First-principles data

Al replacing In, plus added F, near the interface of an amorphous HfO2 layer on amorphous In2O3, 0.3 Å from interface 1 on the amorphous In2O3 side by DFT (r2SCAN) (remark: one site in one model; its depth differs with its charge; not checked against measurements) -> EB, positive when bound, relative to interstitial F 5.8 Å deep in amorphous In2O3, EF = E_VBM of amorphous In2O3 -0.01 eV